Computed values

Q: What does SevenNet-0+D3(BJ) (machine-learned potential) give for monoclinic In4Ga4SSe7 (#6)?
A: The K_0 is 32 GPa.

Q: What does PBEsol give for WMo2Si6 (C222)?
A: The K_0 is 226 GPa.

Q: What does PET-MAD-S 1.6 (machine-learned potential) give for tetragonal HfTi2N3 (#139)?
A: The K_0 is 239 GPa.

Task: estimate the PET-OMAD-S+D3(BJ) (machine-learned potential) result for Sc2InGa2N5 (Cm).
Answer: K_0 196 GPa

Task: estimate the PET-OMAD-S (machine-learned potential) result for orthorhombic ordered NbAs0.5P0.5 (#44).
Answer: K_0 167 GPa

Q: What does PET-OMat-S (machine-learned potential) give for orthorhombic Li2VAlO4 (#59)?
A: The K_0 is 113 GPa.

Q: What does MACE-MPA-0+D3(BJ) (machine-learned potential) give for cubic ordered InSb0.25P0.75 (#215)?
A: The K_0 is 64 GPa.

Q: What does EAM (force field) give for monoclinic WCoMo2 (#12)?
A: The K_0 is 216 GPa.

Q: What does MACE-MPA-0 (machine-learned potential) give for tetragonal Ru3Ag (#123)?
A: The K_0 is 178 GPa.

Task: estimate the PBE result for trigonal AuCuSn2 (#164).
Answer: K_0 76 GPa

Q: What does PET-OMat-S (machine-learned potential) give for monoclinic Al6As2PSb3 (#8)?
A: The K_0 is 57 GPa.

Q: What does PET-OMat-S (machine-learned potential) give for hexagonal LaZn3PbSi (#194)?
A: The K_0 is 58 GPa.

Task: estimate the PBEsol result for cubic ordered AlAs0.75P0.25 (#215).
Answer: K_0 76 GPa

Q: What does SevenNet-0 (machine-learned potential) give for orthorhombic LaYSc2O6 (#31)?
A: The K_0 is 152 GPa.

Q: What does r²SCAN give for rock-salt YP (#225)?
A: The K_0 is 89 GPa.

Task: estimate the PBE result for cubic ordered Si0.625Ge0.375 (#215).
Answer: K_0 78 GPa